Computed values

1. surface reaction Mo(CH3)F4_ads → MoF4_ads + CH3_ads over Mo(110): optB88-vdW//rev-vdW-DF2 (remark: this method puts whole depositions too far uphill) reaction energy (each species adsorbed separately) -0.85 eV
2. alpha-Al2O3, O_{i} center, net spin 1 μB at charge +1 and 0 μB at charge 0: r2SCAN (remark: from an extrapolated curve; such values missed their lab check) relaxation energy (charge +1, from the geometry of charge 0) 1.26 eV, Huang Rhys factor (charge +1, from the geometry of charge 0) 25
3. monoclinic (P21/c) ZrO2 with La on 12.5% of the cation sites and compensating vacancies on 3.12% of the O sites, with the dopants clustered on neighbouring sites, stress-free, Zr28La4O62 cell: r²SCAN+rVV10 (remark: a more distorted form of the stress-free monoclinic phase is lower) mean Born effective charge of La 4.30 e, mean Born effective charge of Zr 5.27 e, mean Born effective charge of O -2.66 e
4. gas-phase dissociative electron attachment e⁻ + Si(CH2tBu)(OMe)3 → Si(CH2tBu)(OMe)2 + OCH3⁻: ωB97M-V//ωB97X-D3(BJ) (remark: not checked against measurements) thermochemical threshold energy at 0 K 3.82 eV
5. the gas-phase reaction BiI3 + H2O → BiI2(OH) + HI: CCSD(T)//PBE0-D3(BJ) (remark: not checked against measurements) reaction enthalpy at 298 K 98.3 kJ/mol
6. F_O in amorphous In-Ga-Zn-O (In:Ga:Zn = 1:3:6), at an O site originally bonded to Ga at 1.83 Å, Zn at 1.94 Å, Zn at 1.94 Å, Zn at 2.40 Å: HSE06 (relaxed in HSE06) (remark: a learned potential made the glass; not checked against measurements; one site in one model) reaction energy of filling the O vacancy (negative if favourable) (from ½F2, charge 0 when empty and +1 when filled, Fermi level at the conduction band minimum) -3.92 eV, reaction energy of filling the O vacancy (negative if favourable) (from ½F2, charge +2 when empty and +1 when filled, Fermi level at the conduction band minimum) -4.51 eV
7. gas-phase dissociative ionization e⁻ + EtCOOH → CH3CH2CO2⁺ (rearranged) + H + 2 e⁻, parent molecule: propionic acid: PBE0-D3(BJ)//ωB97X-D3(BJ) thermochemical threshold energy at 0 K 11.67 eV
8. isolated neutral Si–Xe diatomic system, lowest electronic state found, relative to the separate atoms: scalar-relativistic ωB97M-V (remark: not checked against measurements) interaction energy (0.25 Å apart) 7986.8 eV, interaction energy (0.3 Å apart) 5332.1 eV, interaction energy (0.35 Å apart) 3669.8 eV, interaction energy (0.4 Å apart) 2582.9 eV, interaction energy (0.45 Å apart) 1874.7 eV, interaction energy (0.5 Å apart) 1402.2 eV
9. a-HfO2 (6.7 OH/nm²), surface O atom (bonded to H and 2 Hf; donating an H bond to O; 2.6 Å below the surface's top heavy atom): PBEsol ΔSCF on r²SCAN+rVV10 geometries (remark: its lab check passed, but had no case like this; one small patch, and a learned potential made the glass) core-level O 1s binding energy (from the vacuum level, calibrated to one measured line) 535.43 eV, core-level O 1s binding-energy shift (relative to the substrate's own line) 0.92 eV
10. non-crystalline InGaZnO4 formed by cooling at 3 kelvin per picosecond, O atom (bonded to 2 In and 2 Zn at 1.94 to 2.14 Å), defect-free, quenched sample 4: LAK on r²SCAN geometries (remark: such values missed their lab check; a learned potential made the glass) quadrupole coupling C_Q of ¹⁷O -2.10 MHz
11. SiGe (F-43m) with P on 6.25% of the Si sites (1.5×10²¹ cm⁻³), ordered alloy, periodic array of neutral dopants, at the undoped r2SCAN lattice, no spin-orbit coupling: HSE06 on r²SCAN geometries (remark: not checked against measurements) band velocity relative to the undoped band's (corrected for the array's band folding, at the Fermi surface) 0.98, spectral weight kept by the unfolded band (at the Fermi surface) 87 %, share of the band on P (at the Fermi surface) 8.4 %, share of the band on the replaced atom before doping (at the Fermi surface) 3.0 %
12. GaN:Sc (33.3 cat%), layered hexagonal structure with the layers fixed flat, clamped to the wurtzite phase's (0001) plane at +3% biaxial strain, one quasi-random Ga32Sc16N48 cell: PBEsol (remark: not checked against measurements) lattice constant a 3.398 Å, lattice constant c 4.625 Å
13. p(2×2) asymmetric-dimer reconstruction of clean Si(100), intact adsorbed hexafluoroacetylacetone (enol), coverage 0.85 per nm²: r²SCAN on r²SCAN+rVV10 geometries shift of the vacuum level by the adsorbate (relative to the adsorbate-free surface) 0.04 eV
14. the gas-phase dissociative ionization e⁻ + EtNH2 → NHEt⁺ (rearranged) + H + 2 e⁻, parent molecule: ethylamine: B2GP-PLYP-D3(BJ)//ωB97X-D3(BJ) (remark: this method's mean absolute error is over its lab check's limit) thermochemical threshold energy at 0 K 9.43 eV
15. a-InZnO (In:Zn = 1:2), In atom (bonded to 4 O; to 5 O without the defect; 2.69 Å from the defect) at an O vacancy (charge +2; the missing O was bonded to 3 In and 1 Zn; nearest metals In at 2.3 Å, Zn at 2.5 Å, In at 2.7 Å, In at 3.2 Å and In at 3.3 Å): r2SCAN (remark: such values missed their lab check, which had only other elements; a learned potential made the glass) quadrupole coupling C_Q of ¹¹⁵In -265 MHz, field-gradient asymmetry η 0.86
16. 4H-CSi, O_{i}–O_{i}, 4H polytype, charge -1, spin 1/2, about C1 symmetry, nucleus: C with 4 Si at 1.86 to 1.90 Å, 2.92 Å from the atom with the most spin: HSE06 (remark: this charge is never the stable one) isotropic ¹³C hyperfine coupling a 9.81 MHz, axial ¹³C hyperfine coupling b (A∥ = a + 2b) 3.34 MHz, net spin on the atom (in its Voronoi cell) 0.029 electrons, net s spin on the atom (in its PAW sphere) 0.002 electrons, net p spin on the atom (in its PAW sphere) 0.016 electrons
17. zircon-type O4SiZr, V_{O} center, in its lowest form at each charge: HSE06 (remark: not checked against measurements) relaxation volume (charge 0) -3.2 Å³, slope of the formation energy with tensile biaxial strain in the (001) plane (charge 0) 39 meV/%, slope of the formation energy with tensile strain under uniaxial stress along [100] (charge 0, minimum over orientations) 15 meV/%, slope of the formation energy with tensile strain under uniaxial stress along [100] (charge 0, maximum over orientations) 23 meV/%
18. SiHF3(ads) on Mo5Si3(110) with Si termination: detailed balance with unit sticking on r²SCAN+rVV10//rev-vdW-DF2 (remark: the same calculation in rev-vdW-DF2 missed its lab check on binding energies; some starts fell apart, so it may be short-lived) log10 of the desorption rate constant in s⁻¹ (200 °C) 12.7, log10 of the desorption rate constant in s⁻¹ (300 °C) 13.0, log10 of the desorption rate constant in s⁻¹ (400 °C) 13.2
19. gas-phase ligand-exchange reaction InF3 + AlH3 → InHF2 + AlH2F: ωB97X-D3(BJ) reaction entropy at 298 K and 1 bar 16.6 J/(mol K), zero-point contribution to the reaction enthalpy 3.1 kJ/mol
20. a-In–Ga–Zn–O with cation ratio In:Ga:Zn = 2:1:2, Zn atom (bonded to 5 O at 1.93 to 2.29 Å), defect-free, quenched sample 4: r2SCAN (remark: such values missed their lab check; a learned potential made the glass) quadrupole coupling C_Q of ⁶⁷Zn 20.1 MHz, field-gradient asymmetry η 0.74
21. gas-phase dissociation MoCp(CO)(NO) → Mo(CO)(NO) + Cp: r²SCAN-D4//ωB97X-D3(BJ) (remark: not checked against measurements; the double hybrid and the other functionals disagree; a ground state's spin is unsure) bond dissociation energy at 0 K 4.31 eV
22. Hf-substituted rutile TiO2 (4 Hf_Ti per 8-f.u. cell), one quasi-random cell, stress-free, space group Cm, the ideal rutile cell's axes a ≤ b: PBEsol (remark: not checked against measurements; the cell is polar, so this may be a frozen ferroelectric's response; undoped rutile TiO2 comes out much too soft; includes local shifts around the defects) ionic polarization from formal charges 9.5 μC/cm²
23. methylated amorphous SiO2 with 2.8 Si-CH3/nm² and 1.4 OH/nm² (model of SiOCH), dicarbonyl(cyclopentadienyl)(ethyl)ruthenium adsorbed, 1.45 nm² cell: transition-state theory on ωB97M-V//r²SCAN+rVV10 (remark: not checked against measurements; one patch of a glass that a learned potential made; the slab may have a lower form) Arrhenius activation energy of molecular desorption (250 °C) 0.67 eV, log10 of the rate constant of molecular desorption in s⁻¹ (150 °C) 10.4, log10 of the rate constant of molecular desorption in s⁻¹ (250 °C) 12.0, log10 of the rate constant of molecular desorption in s⁻¹ (350 °C) 13.0
24. β-ZrF4 (-111) facet, reaction Zr* + pyridine(g) → Zr(py)* (py = pyridine) at a top Zr atom (originally bonded to 6 F), 1.80 nm² cell: r²SCAN+rVV10 (remark: not checked against measurements; a state may be metastable) reaction energy of the ligand's uptake -1.30 eV
25. wurtzite ZnS containing 16.7 at.% calcium relative to total cations, stress-free, one quasi-random Zn40Ca8S48 cell: r²SCAN+rVV10 (remark: not checked against measurements) static permittivity perpendicular to c (at fixed strain) 8.38, static permittivity along c (at fixed strain) 9.58, optical permittivity perpendicular to c 5.15, optical permittivity along c 5.23
26. Ta (Im-3m), in compression along [111], other stresses relaxed: PBEsol true compressive stress (at 0.8% compressive strain) 1.68 GPa, true compressive stress (at 2% compressive strain) 4.09 GPa, true compressive stress (at 4% compressive strain) 7.29 GPa, true compressive stress (at 6% compressive strain) 11.2 GPa, true compressive stress (at 8% compressive strain) 17.2 GPa
27. gas-phase reaction Te(NMe2)2 → Te(NMe2) + NMe2: ωB97M(2)//PBE0-D3(BJ) (remark: not checked against measurements) bond dissociation enthalpy at 298 K 184.9 kJ/mol
28. the reaction cyclo[C(CH(CH3)2)CH(O)CHC(CH3)CHCH]* + O* → cyclo[C(CH(CH3)2)CH(O)CHC(CH2)CHCH]* + OH* on Ru(0001): harmonic transition-state theory on RPBE//rev-vdW-DF2 log10 of the forward rate constant in s⁻¹ (200 °C, per site at unit coverages) 0.5, log10 of the forward rate constant in s⁻¹ (300 °C, per site at unit coverages) 2.7, log10 of the forward rate constant in s⁻¹ (400 °C, per site at unit coverages) 4.2, log10 of the backward rate constant in s⁻¹ (300 °C, per site at unit coverages) 3.6
29. HfGa2-type Al2Ti, r2SCAN structure: HSE06 ballistic conductance per area (across the (001) plane) 0.261 ×10¹⁵ S/m², ballistic conductance per area (across the (100) plane) 0.390 ×10¹⁵ S/m², ballistic conductance per area (across the (110) plane) 0.396 ×10¹⁵ S/m², ballistic conductance per area (across the (101) plane) 0.387 ×10¹⁵ S/m², ballistic conductance per area (across the (111) plane) 0.395 ×10¹⁵ S/m²
30. HF on hydroxylated wurtzite ZnO (10-10) with 3.0 on-top OH, 3.0 bridging OH and 3.0 co-adsorbed H2O molecules per nm², coverage 0.75 per nm², intact: r²SCAN+rVV10 (remark: at best metastable, as a reacted form is lower in r2SCAN+rVV10) deformation energy of the surface 0.45 eV, deformation energy of the adsorbate 0.42 eV, interaction energy of the deformed adsorbate and surface -1.71 eV, nonlocal dispersion term of the adsorption energy -0.06 eV, zero-point energy change on adsorption 0.05 eV, highest harmonic wavenumber of the adsorbate 1794 cm-1
31. bare CoSi2(111), ending in a Si-Co-Si trilayer, etch step CCl4(g) → CCl3 (near the surface, with no covalent bond to it) + Cl (on 1 Co and 1 Si) (CCl4 breaking its C-Cl bond), 1.10 nm² cell: transition-state theory on r²SCAN+rVV10 (remark: not checked against measurements; the path was followed in a higher electronic state) log10 of the rate of crossing the barrier in s⁻¹ (from the gas at 1 Torr, per free site, 250 °C) 4.0, log10 of the rate of crossing the barrier in s⁻¹ (from the gas at 1 Torr, per free site, 600 °C) 3.4, log10 of the rate constant of crossing the barrier in s⁻¹ (from the adsorbed state, 25 °C) 10.2, log10 of the rate constant of crossing the barrier in s⁻¹ (from the adsorbed state, 250 °C) 11.1, log10 of the rate constant of crossing the barrier in s⁻¹ (from the adsorbed state, 600 °C) 11.6
32. bare W(110), Mo(C6H6)2 adsorbed, 1.13 nm² cell: r²SCAN+rVV10 (remark: a structure isn't fully relaxed; crowded by its periodic images; the adsorbed molecule has a nearly broken bond) molecular adsorption energy (negative if bound) -5.24 eV